First-principles data

r2SCAN + SOC run on ZnGa2SiAs4 (I-42m), free holes finished: thermoelectric power at 600 K and a carrier density of 1e+18 cm⁻³ = 564 μV/K, thermoelectric power at 600 K and a carrier density of 1e+19 cm⁻³ = 369 μV/K, thermoelectric power at 600 K and a carrier density of 1e+20 cm⁻³ = 194 μV/K, thermoelectric power at 600 K and a carrier density of 1e+21 cm⁻³ = 79 μV/K